Computed values

The band of the umbrella of CH3 bonded to C (one mode per cell) at the reacting site after the step OH* + EtSH → SEt* + H2O on hydroxylated m-HfO2(-111) (2.3 terminal OH and 2.3 μ-OH per nm²) (cell covering 1.3 square nanometres) was studied in PBEsol (remark: such values missed their lab check in r2SCAN+rVV10; the product may have lower forms), where its vibrational frequency in the harmonic approximation equals 1316 cm⁻¹.

Within rev-vdW-DF2, the band of the symmetric N-H stretch of hydrogen-bonded NH2 bonded to Si (the lower in wavenumber of 2 such; 2 modes per cell) at the reacting site after the step N-MoF5* + NH3 → N-MoF4(NH2)* + HF (earlier: MoF6 binds at N-H and loses F as HF; one surface proton had also moved) on β-Si3N4(0001) with 6.0 NH2 and 6.0 NH per nm² (1.5 nm² cell) (remark: such values missed their lab check in r2SCAN+rVV10; the product may have lower forms) is found to have an intensity-weighted mean harmonic frequency of 3363 cm⁻¹.

Within RPBE at r²SCAN's lattice, a hafnium–carbon defect pair (Hf_Si–C_Si) in α-quartz SiO2 (charge +1, C1 symmetry, local vibrational mode: the highest of 2, mainly a stretch of O-C) (remark: its lab check passed, but had no case like this) is found to have a vibrational frequency in the harmonic approximation of 1539 cm⁻¹.

Within r²SCAN+rVV10, the band of the antisymmetric deformation of CH3 bonded to Si (2 modes per cell) at the reacting site after the step SiH3CH3(g) → SiH2CH3* + H* (at the two atoms of one dimer (bare Ge and bare Ge)) on otherwise H-terminated Si(001)-2×1 (cell covering 2.4 square nanometres) (remark: the product may have lower forms) is found to have an intensity-weighted mean harmonic frequency of 1436 cm⁻¹ and a harmonic wavenumber with deuterium substituted for hydrogen of 1036 cm⁻¹.

A hydrogen–zirconium defect pair (H_i–Zr_Al) in α-Al2O3 (charge -2, C3 symmetry, local vibrational mode: the highest of 2, an asymmetric Al-H-Zr stretch) was studied in PBEsol at r²SCAN's lattice (remark: rough, as the stretch pulls hard on its neighbours), where its vibrational frequency in the harmonic approximation equals 2352 cm⁻¹.

Within ωB97X-D3(BJ), gaseous PdF2⁻ (doublet, anion of: palladium difluoride) is found to have a harmonic normal-mode frequency no. 1 of 4 counted from the lowest of 156 cm⁻¹, a harmonic normal-mode frequency no. 2 of 4 counted from the lowest of 157 cm⁻¹, a harmonic normal-mode frequency no. 3 of 4 counted from the lowest of 420 cm⁻¹ and a harmonic normal-mode frequency no. 4 of 4 counted from the lowest of 463 cm⁻¹.

Within RPBE at r²SCAN's lattice, interstitial C in 4H-SiC [P63mc] (4H polytype, charge 0, Cs symmetry, local vibrational mode: the 2nd highest of 4, an asymmetric Si-C-Si stretch) (remark: the ground state's spin is unsure) is found to have a vibrational frequency in the harmonic approximation of 1016 cm⁻¹.

gaseous SiBr2I⁺ (singlet, cation of: dibromoiodosilyl radical) was studied in ωB97X-D3(BJ), where its harmonic normal-mode frequency no. 1 of 6 counted from the lowest equals 97 cm⁻¹, its harmonic normal-mode frequency no. 2 of 6 counted from the lowest equals 108 cm⁻¹, its harmonic normal-mode frequency no. 3 of 6 counted from the lowest equals 192 cm⁻¹, its harmonic normal-mode frequency no. 4 of 6 counted from the lowest equals 254 cm⁻¹, its harmonic normal-mode frequency no. 5 of 6 counted from the lowest equals 583 cm⁻¹ and its harmonic normal-mode frequency no. 6 of 6 counted from the lowest equals 612 cm⁻¹.